DFT results

## NiTeO$_4$ (Pnc2, no. 30), transition: Néel
PBE force theorem, mean field results
mean-field T_N from force-theorem exchange parameters: 235 K

## YNi3As2 (C2/m)
r²SCAN results
formation energy per atom: -0.76 eV/atom

## AlSiCN (P3m1, no. 156)
HSE results
theoretical direct gap E$_g$^dir: 5.40 eV
ρ$_{calc}$: 3.25 g/cc
decomposition energy ΔE$_d$ (compound minus competing phases): 35 meV/atom

## Be4MnN4F (I-4)
r2SCAN+rVV10 results
largest local moment: 1.65 Bohr magnetons
volume magnetization μ$_{0M}$: 0.29 T
magnetic energy difference ΔE = E$_{other}$ − E$_{FM}$ (lowest-energy other order): 9 meV per magnetic atom

## 6H-MnSrO$_3$ (P6$_3$/mmc, no. 194)
r2SCAN+U results
formation energy per atom: -2.54 eV/atom

## Ni$_{10}$Na$_3$O$_{20}$ (P$\bar{1}$, no. 2)
r2SCAN+rVV10 results
modulus of rigidity (G): 41 GPa
Young's modulus: 104 GPa

## MgI$_2$ (Pa$\bar{3}$, no. 205)
HSE results
theoretical direct gap E$_g$^dir: 2.70 eV

## Pb$_2$K$_2$S$_3$ (C2/c, no. 15)
r2SCAN+rVV10 results
average volume per atom: 31.4 Å^3/atom